DFT results

β-Si3N4(0001) with a mixed termination of 6.0 NH2 nm⁻² and 6.0 NH nm⁻², etch step (*N)2(*NH)SnF + H2O(g) → (*N)2SnF(OH)···*NH2 (H2O adding across the Sn-N back bond (to *NH); Sn in place of the reacting Si atom), 1.50 nm² surface cell
functional: r2SCAN+rVV10
remark: charges from the smooth valence density
Bader charge of the reacting Sn atom at the transition state: 2.34 e
Bader charge of the reacting N atom at the transition state: -1.75 e
Bader charge of the reacting O atom at the transition state: -1.30 e
Bader charge of the reacting H atom at the transition state: 0.58 e

gaseous B(CF3)3, name: tris(trifluoromethyl)borane
functional: ωB97M-V//ωB97X-D3(BJ)
remark: probably too low, as the hole spreads too widely
vertical IP: 13.40 eV